trigonal scandium oxysulphide (P-3m1), holes | HSE06+SOC | thermoelectric power (TEP) at 600 K with doping of 1e+18 per cubic centimetre: 675 μV K⁻¹ | thermoelectric power (TEP) at 600 K with doping of 1e+19 per cubic centimetre: 477 μV K⁻¹ | thermoelectric power (TEP) at 600 K with doping of 1e+20 per cubic centimetre: 282 μV K⁻¹ | thermoelectric power (TEP) at 600 K with doping of 1e+21 per cubic centimetre: 101 μV K⁻¹
MgSeO4 (Cmcm), holes | HSE06+SOC | thermoelectric power (TEP) at 600 K with doping of 1e+18 per cubic centimetre: 775 μV K⁻¹ | thermoelectric power (TEP) at 600 K with doping of 1e+19 per cubic centimetre: 577 μV K⁻¹ | thermoelectric power (TEP) at 600 K with doping of 1e+20 per cubic centimetre: 381 μV K⁻¹ | thermoelectric power (TEP) at 600 K with doping of 1e+21 per cubic centimetre: 198 μV K⁻¹
monoclinic lutetium dititanate (C2/m), holes | r²SCAN+SOC | thermoelectric power (TEP) at 600 K with doping of 1e+18 per cubic centimetre: 759 μV K⁻¹ | thermoelectric power (TEP) at 600 K with doping of 1e+19 per cubic centimetre: 560 μV K⁻¹ | thermoelectric power (TEP) at 600 K with doping of 1e+20 per cubic centimetre: 364 μV K⁻¹ | thermoelectric power (TEP) at 600 K with doping of 1e+21 per cubic centimetre: 182 μV K⁻¹
AuSn2As3 (Cc), holes | r²SCAN+SOC (remark: The undoped crystal's own electrons and holes change the coefficient by 10 μV/K or more up to 10²⁰ per cm³ at 300 K, up to 10²⁰ at 600 K and up to 10²¹ at 900 K, and the second set's often at heavier doping and lower temperature too. Those values, of which some even have their sign reversed, hang on the overlap, and on giving electrons and holes the same relaxation time. r2SCAN can close a real gap. HSE06 gives these bands no gap) | thermoelectric power (TEP) at 600 K with doping of 1e+18 per cubic centimetre: -24 μV K⁻¹ | thermoelectric power (TEP) at 600 K with doping of 1e+19 per cubic centimetre: -22 μV K⁻¹ | thermoelectric power (TEP) at 600 K with doping of 1e+20 per cubic centimetre: -9 μV K⁻¹ | thermoelectric power (TEP) at 600 K with doping of 1e+21 per cubic centimetre: 50 μV K⁻¹
Sr(HSeO3)2 (P-1), holes | HSE06+SOC | thermoelectric power (TEP) at 600 K with doping of 1e+18 per cubic centimetre: 716 μV K⁻¹ | thermoelectric power (TEP) at 600 K with doping of 1e+19 per cubic centimetre: 517 μV K⁻¹ | thermoelectric power (TEP) at 600 K with doping of 1e+20 per cubic centimetre: 321 μV K⁻¹ | thermoelectric power (TEP) at 600 K with doping of 1e+21 per cubic centimetre: 136 μV K⁻¹
hexagonal hafnium iridium boride HfIr3B4 (P63/m), electrons | HSE06+SOC | thermoelectric power (TEP) at 600 K with doping of 1e+18 per cubic centimetre: 6 μV K⁻¹ | thermoelectric power (TEP) at 600 K with doping of 1e+19 per cubic centimetre: 6 μV K⁻¹ | thermoelectric power (TEP) at 600 K with doping of 1e+20 per cubic centimetre: 7 μV K⁻¹ | thermoelectric power (TEP) at 600 K with doping of 1e+21 per cubic centimetre: 11 μV K⁻¹
Na2PtH4 (I4/mmm), electrons | HSE06+SOC | thermoelectric power (TEP) at 600 K with doping of 1e+18 per cubic centimetre: -506 μV K⁻¹ | thermoelectric power (TEP) at 600 K with doping of 1e+19 per cubic centimetre: -310 μV K⁻¹ | thermoelectric power (TEP) at 600 K with doping of 1e+20 per cubic centimetre: -133 μV K⁻¹
rhombohedral sodium thulium sulfide NaTmS2 (R-3m), electrons | r²SCAN+SOC | thermoelectric power (TEP) at 600 K with doping of 1e+18 per cubic centimetre: -626 μV K⁻¹ | thermoelectric power (TEP) at 600 K with doping of 1e+19 per cubic centimetre: -429 μV K⁻¹ | thermoelectric power (TEP) at 600 K with doping of 1e+20 per cubic centimetre: -236 μV K⁻¹ | thermoelectric power (TEP) at 600 K with doping of 1e+21 per cubic centimetre: -84 μV K⁻¹
half-Heusler titanium nickel stannide (F-43m), electrons | r²SCAN+SOC (remark: The undoped crystal's own electrons and holes change the coefficient by 10 μV/K or more up to 10¹⁹ per cm³ at 600 K and up to 10²⁰ at 900 K, and the second set's often at heavier doping and lower temperature too. Those values hang on the gap, and on giving electrons and holes the same relaxation time. HSE06 gives these bands a gap of 0.60 eV) | thermoelectric power (TEP) at 600 K with doping of 1e+18 per cubic centimetre: -219 μV K⁻¹ | thermoelectric power (TEP) at 600 K with doping of 1e+19 per cubic centimetre: -449 μV K⁻¹ | thermoelectric power (TEP) at 600 K with doping of 1e+20 per cubic centimetre: -289 μV K⁻¹ | thermoelectric power (TEP) at 600 K with doping of 1e+21 per cubic centimetre: -118 μV K⁻¹
trigonal scandium indium tin fluoride ScInSnF6 (P3m1), electrons | HSE06+SOC | thermoelectric power (TEP) at 600 K with doping of 1e+18 per cubic centimetre: -593 μV K⁻¹ | thermoelectric power (TEP) at 600 K with doping of 1e+19 per cubic centimetre: -397 μV K⁻¹ | thermoelectric power (TEP) at 600 K with doping of 1e+20 per cubic centimetre: -218 μV K⁻¹ | thermoelectric power (TEP) at 600 K with doping of 1e+21 per cubic centimetre: -113 μV K⁻¹
monoclinic silver bismuth tin sulfide AgBiSnS3 (P21/m), holes | HSE06+SOC | thermoelectric power (TEP) at 600 K with doping of 1e+18 per cubic centimetre: 617 μV K⁻¹ | thermoelectric power (TEP) at 600 K with doping of 1e+19 per cubic centimetre: 420 μV K⁻¹ | thermoelectric power (TEP) at 600 K with doping of 1e+20 per cubic centimetre: 230 μV K⁻¹ | thermoelectric power (TEP) at 600 K with doping of 1e+21 per cubic centimetre: 81 μV K⁻¹
orthorhombic calcium tin telluride Ca2SnTe3 (Immm), electrons | r²SCAN+SOC | thermoelectric power (TEP) at 600 K with doping of 1e+18 per cubic centimetre: -600 μV K⁻¹ | thermoelectric power (TEP) at 600 K with doping of 1e+19 per cubic centimetre: -402 μV K⁻¹ | thermoelectric power (TEP) at 600 K with doping of 1e+20 per cubic centimetre: -212 μV K⁻¹ | thermoelectric power (TEP) at 600 K with doping of 1e+21 per cubic centimetre: -45 μV K⁻¹
cubic Tl2TeCl6 (Fm-3m), electrons | HSE06+SOC | thermoelectric power (TEP) at 600 K with doping of 1e+18 per cubic centimetre: -648 μV K⁻¹ | thermoelectric power (TEP) at 600 K with doping of 1e+19 per cubic centimetre: -450 μV K⁻¹ | thermoelectric power (TEP) at 600 K with doping of 1e+20 per cubic centimetre: -257 μV K⁻¹ | thermoelectric power (TEP) at 600 K with doping of 1e+21 per cubic centimetre: -91 μV K⁻¹
Cd2ZnTe3 (Cc), electrons | HSE06+SOC | thermoelectric power (TEP) at 600 K with doping of 1e+18 per cubic centimetre: -299 μV K⁻¹ | thermoelectric power (TEP) at 600 K with doping of 1e+19 per cubic centimetre: -128 μV K⁻¹
triclinic strontium aluminum nitride Sr3Al3N5 (P-1), electrons | HSE06+SOC | thermoelectric power (TEP) at 600 K with doping of 1e+18 per cubic centimetre: -443 μV K⁻¹ | thermoelectric power (TEP) at 600 K with doping of 1e+19 per cubic centimetre: -250 μV K⁻¹ | thermoelectric power (TEP) at 600 K with doping of 1e+20 per cubic centimetre: -93 μV K⁻¹
M-niobia, holes | HSE06+SOC (remark: The holes are so heavy that they may hop rather than move in bands, which the calculation assumes) | thermoelectric power (TEP) at 600 K with doping of 1e+18 per cubic centimetre: 804 μV K⁻¹ | thermoelectric power (TEP) at 600 K with doping of 1e+19 per cubic centimetre: 605 μV K⁻¹ | thermoelectric power (TEP) at 600 K with doping of 1e+20 per cubic centimetre: 407 μV K⁻¹ | thermoelectric power (TEP) at 600 K with doping of 1e+21 per cubic centimetre: 207 μV K⁻¹